* MgP8N14 [Cmcm]: HSE06 formation energy -0.5 eV atom⁻¹
* MnFeS2 [#164]: r²SCAN formation energy -0.8 eV atom⁻¹
* Cd2NiO4 [#91]: r²SCAN+U formation energy -1.1 eV atom⁻¹
* scandium borate [#63]: r²SCAN formation energy -3.2 eV atom⁻¹
* PaReCo [#74]: r²SCAN formation energy -0.1 eV atom⁻¹
* AgBe3AlTe5 [#1]: r²SCAN+rVV10 formation energy -0.4 eV atom⁻¹
* ScHfAl [#194]: r²SCAN formation energy -0.3 eV atom⁻¹
* BiInO3 [R3c]: HSE06 formation energy -1.3 eV atom⁻¹
* germania [#31]: HSE06 formation energy -1.7 eV atom⁻¹; vs observed: GeO2 (phase not stated): formation enthalpy -128.6 kcal/mol (298 K)
* BaSn2P2 [#166]: r²SCAN+rVV10 formation energy -0.6 eV atom⁻¹
* InWN2 [#187]: rev-vdW-DF2 formation energy -0.3 eV atom⁻¹
* Rb3Ag2GaSeS3 [#14]: r²SCAN+rVV10 formation energy -0.9 eV atom⁻¹
* Cs2K4Pd3C6 [#157]: r²SCAN formation energy 0.0 eV atom⁻¹
* CdZn3(CN2)4 [#5]: r²SCAN+rVV10 formation energy -0.1 eV atom⁻¹
* half-Heusler HfNiSi: r²SCAN formation energy -0.9 eV atom⁻¹
* AgAlP2S6 [#13]: HSE06+D3 formation energy -0.5 eV atom⁻¹